DFT results

1. interstitial C near the nitrided SiO2/4H-SiC(11-20) interface, d = 7.3 Å into 4H-SiC (interface 2), q = +2: 1 C + 2 Si bonded, q = -2: 1 C + 3 Si bonded: HSE06 hybrid DFT (remark: one site in one model; this method missed its lab check) vertical charge transition level (charge +1 to 0) above the valence-band maximum of 4H-SiC 2.06 eV, ionic relaxation energy in charge state 0 after a vertical transition from charge state +1 0.53 eV, vertical charge transition level (charge 0 to +1) above the valence-band maximum of 4H-SiC 1.04 eV, ionic relaxation energy in charge state +1 after a vertical transition from charge state 0 0.49 eV, mass-weighted structural difference between the equilibrium geometries in charge states +1 and 0 1.1 amu^½ Å
2. carbon interstitial (C_i) in the vicinity of the Al2O3–4H-SiC(0001) interface, 4.0 Å from interface 2 on the amorphous Al2O3 side, C face (000-1) of 4H-SiC, q = +2: 1 Al + 2 O bonds, q = -4: 5 Al bonds: HSE06 hybrid DFT (remark: one site in one model; a metastable level; includes a wider rearrangement of the stack; not converged with the cell's size; its depth differs with its charge; this method missed its lab check; includes rebonding) vertical charge transition level (charge -1 to -2) above the valence-band maximum of 4H-SiC 3.95 eV, ionic relaxation energy in charge state -2 after a vertical transition from charge state -1 2.01 eV, mass-weighted structural difference between the equilibrium geometries in charge states -1 and -2 15.9 amu^½ Å